Within HSE06 hybrid DFT, the (Ga_Al–v_O) defect complex in θ-Al2O3 in C2/m, No. 12 (lowest-energy structure taken separately for each charge) (remark: the supercell may bias an open shell's anisotropy; not checked against measurements) is found to have a linear strain dependence of the formation energy under in-plane biaxial tension on (001), defect charge -1, Fermi level pinned at the valence band edge of -3 meV/% and a strain coefficient of the formation energy for uniaxial stress along [100], tension positive, charge state q = -1, E_F = VBM of -27 meV/%.

The Fe_Al defect in rhombohedral perovskite LaAlO3 (lowest-energy structure taken separately for each charge) was studied in DD-r2SCAN (remark: rough, as the host's stress is far from linear; the supercell may bias an open shell's anisotropy; not checked against measurements), where its linear strain dependence of the formation energy under in-plane biaxial tension on (001), defect charge -1, Fermi level pinned at the valence band edge equals -268 meV/% and its strain coefficient of the formation energy for uniaxial stress along [100], tension positive, charge state q = -1, E_F = VBM equals -63 meV/%.

Within r2SCAN meta-GGA, the (Al_Y–Al_Y) defect complex in bixbyite Y2O3 (lowest-energy structure taken separately for each charge) (remark: the supercell may bias an open shell's anisotropy; unreliable, as a carrier is only weakly bound; not checked against measurements) is found to have a lowest (most negative or least positive) strain derivative of the formation energy among defect orientations, (001) biaxial tension, charge state -1, Fermi level at the valence band maximum of 163 meV/%, a largest (most positive) strain derivative of the formation energy among defect orientations, (001) biaxial tension, charge state -1, Fermi level at the valence band maximum of 302 meV/%, a dE_f/dε for uniaxial stress ∥ [110] (ε > 0 in tension, q = -1, E_F = E_VBM, min. over orientations) of 31 meV/% and a max ∂E_form/∂ε for [110] uniaxial stress, tension positive, maximum taken over orientations, charge state q = -1, ε_F = VBM of 167 meV/%.

The (Al_Si–N_O) defect complex in sinoite (Si2N2O) (lowest-energy structure taken separately for each charge) was studied in r2SCAN meta-GGA (remark: the supercell may bias an open shell's anisotropy; not checked against measurements), where its slope of the defect formation energy versus biaxial strain in the (001) plane (tensile positive) for charge state 0 equals -148 meV/% and its ∂E_form/∂ε for [100] uniaxial loading with free lateral relaxation, tensile strain positive, charge 0 equals -49 meV/%.

Within HSE06 hybrid DFT, the (Y_La–v_O) defect complex in A-type La2O3 (lowest-energy structure taken separately for each charge) (remark: the supercell may bias an open shell's anisotropy; not checked against measurements) is found to have a linear strain dependence of the formation energy under in-plane biaxial tension on (001), defect charge +1, Fermi level pinned at the valence band edge of 16 meV/%, a dE_f/dε for uniaxial stress ∥ [100] (ε > 0 in tension, q = +1, E_F = E_VBM, min. over orientations) of -1 meV/% and a max ∂E_form/∂ε for [100] uniaxial stress, tension positive, maximum taken over orientations, charge state q = +1, ε_F = VBM of 11 meV/%.

The (Be_Ga–Li_Ga) defect complex in beta-Ga2O3 in C2/m, No. 12 (lowest-energy structure taken separately for each charge) was studied in HSE06 hybrid DFT (remark: the supercell may bias an open shell's anisotropy; not checked against measurements), where its linear strain dependence of the formation energy under in-plane biaxial tension on (001), defect charge -2, Fermi level pinned at the valence band edge equals 4 meV/% and its strain coefficient of the formation energy for uniaxial stress along [100], tension positive, charge state q = -2, E_F = VBM equals -20 meV/%.

Within HSEsol, Sc on Mg's site next to a vacancy of Mg in MgO in Fm-3m (in its lowest form at each charge) (remark: the supercell may bias an open shell's anisotropy; not checked against measurements) is found to have a minimum dE_f/dε over defect orientations for biaxial tensile strain in the (001) plane, charge state 0 of -93 meV/%, a largest (most positive or least negative) strain derivative of the formation energy among defect orientations, (001) biaxial tension, q = 0 of -49 meV/%, a rate of change of the formation energy with uniaxial-stress tensile strain along [110], q = 0, lowest value over orientations of -43 meV/% and a strain derivative of the defect formation energy for uniaxial stress along [110] (tensile strain positive), charge state 0, maximum over defect orientations of -23 meV/%.

The (Hf_Si–Mg_Si) defect complex in beta-Si3N4 (lowest-energy structure taken separately for each charge) was studied in DD-r2SCAN (remark: the supercell may bias an open shell's anisotropy; not checked against measurements), where its linear strain dependence of the formation energy under in-plane biaxial tension on (001), defect charge -1, Fermi level pinned at the valence band edge equals -438 meV/%, its dE_f/dε for uniaxial stress ∥ [100] (ε > 0 in tension, q = -1, E_F = E_VBM, min. over orientations) equals -291 meV/% and its max ∂E_form/∂ε for [100] uniaxial stress, tension positive, maximum taken over orientations, charge state q = -1, ε_F = VBM equals -2 meV/%.

Within DD-r2SCAN, Al on Hf's site next to W on Hf's site in monoclinic HfO2 in P21/c (in its lowest form at each charge) (remark: the supercell may bias an open shell's anisotropy; not checked against measurements) is found to have a linear strain dependence of the formation energy under in-plane biaxial tension on (001), defect charge -1, Fermi level pinned at the valence band edge of 201 meV/% and a strain coefficient of the formation energy for uniaxial stress along [100], tension positive, charge state q = -1, E_F = VBM of -11 meV/%.

Within HSE06 hybrid DFT, the (Mg_Si–Sn_Si) defect complex in alpha-quartz SiO2 (lowest-energy structure taken separately for each charge) (remark: the supercell may bias an open shell's anisotropy; not checked against measurements) is found to have a linear strain dependence of the formation energy under in-plane biaxial tension on (001), defect charge -1, Fermi level pinned at the valence band edge of -112 meV/%, a dE_f/dε for uniaxial stress ∥ [100] (ε > 0 in tension, q = -1, E_F = E_VBM, min. over orientations) of -80 meV/% and a max ∂E_form/∂ε for [100] uniaxial stress, tension positive, maximum taken over orientations, charge state q = -1, ε_F = VBM of -33 meV/%.

The Ag_Ta defect in rock salt TaC was studied in r2SCAN meta-GGA (remark: not checked against measurements), where its slope of the defect formation energy versus biaxial strain in the (001) plane (tensile positive) equals -128 meV/% and its strain derivative of the defect formation energy under uniaxial tension along [100] equals -54 meV/%.

Within DD-r2SCAN, the (Al_Zr–Ta_Hf) defect complex in ordered Hf0.5Zr0.5O2 in Pc, No. 7 (alloy with ordered site occupancies, energetically preferred defect structure taken separately for each charge) (remark: the supercell may bias an open shell's anisotropy; not checked against measurements) is found to have a linear strain dependence of the formation energy under in-plane biaxial tension on (001), defect charge -1, Fermi level pinned at the valence band edge of 134 meV/% and a strain coefficient of the formation energy for uniaxial stress along [100], tension positive, charge state q = -1, E_F = VBM of 46 meV/%.